Simulation summary

With r2SCAN+rVV10, we obtain for orthorhombic CsPtNpS3 (Cmcm, #63) a theoretical bandgap of 0.00 eV. Calculations on Ca2ZnMnO5 (Cmc21) with hybrid DFT (HSE06) yield a theoretical bandgap of 2.33 eV. With hybrid DFT (HSE06), we obtain for monoclinic MnPO4 (manganese(III) phosphate) (C2/c, #15) a theoretical bandgap of 3.31 eV. With hybrid DFT (HSE06), we obtain for LiCuF4 (C2/m) a theoretical bandgap of 3.26 eV. With hybrid DFT (HSE06), we obtain for tetragonal Rb3Mn2I2Br5 (I4/mmm, #139) a theoretical bandgap of 4.11 eV. With DFT (r2SCAN), we obtain for ThAu2P2 (P-3m1) a theoretical bandgap of 0.41 eV. Calculations on orthorhombic Li2NdReN4 (Pmn21, #31) with hybrid DFT (HSE06) (remark: 4f levels left out) yield a theoretical bandgap of 3.23 eV. Calculations on C14H17IO3 (P-1) with r2SCAN+rVV10 yield a theoretical bandgap of 4.02 eV. With hybrid DFT (HSE06), we obtain for AuAsSe (Pca21) a theoretical bandgap of 0.72 eV. Calculations on monoclinic Pm2TbYN4 (P2/m, #10) with hybrid DFT (HSE06) (remark: 4f levels left out) yield a theoretical bandgap of 0.73 eV. With DFT (r2SCAN), we obtain for tetragonal Ni4Cu3 (I4/mmm, #139) a theoretical bandgap of 0.00 eV. Calculations on tetragonal Hg2SiS4 (I-42m, #121) with hybrid DFT (HSE06) yield a theoretical bandgap of 2.22 eV. With DFT (r2SCAN), we obtain for orthorhombic Ag2Ga (Cmc21, #36) a theoretical bandgap of 0.00 eV. With hybrid DFT (HSE06), we obtain for orthorhombic RbK2AgBr4 (Cmcm, #63) a theoretical bandgap of 4.22 eV. Calculations on NiV2O4(SeO3)2 (P-1) with hybrid DFT (HSE06) yield a theoretical bandgap of 3.22 eV. Calculations on FeIrP (F-43m) with hybrid DFT (HSE06) yield a theoretical bandgap of 0.00 eV. With hybrid DFT (HSE06), we obtain for orthorhombic EuAg2SiSe4 (I222, #23) a theoretical bandgap of 0.87 eV. With hybrid DFT (HSE06), we obtain for K2MnCl2F4 (I4/mmm) a theoretical bandgap of 3.17 eV. With DFT (r2SCAN), we obtain for Sr2EuOsO6 (P21/c) a theoretical bandgap of 0.09 eV. Calculations on Ca3Rh2Pd2As4 (P-3m1) with hybrid DFT (HSE06) yield a theoretical bandgap of 0.00 eV. Calculations on MgSn2Bi (P21/m) with hybrid DFT (HSE06) yield a theoretical bandgap of 0.00 eV. Calculations on Al2TeSeCl2 (Cm) with hybrid DFT (HSE06) yield a theoretical bandgap of 3.28 eV. With hybrid DFT (HSE06), we obtain for monoclinic CuAl2Cl8 (copper(II) tetrachloroaluminate) (P21/c, #14) a theoretical bandgap of 2.87 eV. With hybrid DFT (HSE06), we obtain for C5H8N4OS (P21/c) a theoretical bandgap of 4.46 eV.